First-principles data

monoclinic HfO2 in P21/c, S on O's site next to Ti on Hf's site, charge -2, spin 1, on the O site with 3 Hf at a mean 2.08 Å, about C1 symmetry by DFT-HSE06 -> spin population summed over all Hf atoms 0.14 electrons, spin population summed over all O atoms 0.26 electrons, spin population summed over all S atoms 0.03 electrons, spin population summed over all Ti atoms 1.57 electrons
HZO in Pc, hafnium-site zinc, spin-1/2 center of approximate C1 symmetry in the -1 charge state, polar o-phase, Hf and Zr ordered on alternate (001) planes by r2SCAN on HSE06 geometries (remark: this charge is never the stable one) -> spin population summed over all Hf atoms -0.01 electrons, spin population summed over all O atoms 1.03 electrons, spin population summed over all Zn atoms 0.00 electrons, spin population summed over all Zr atoms -0.02 electrons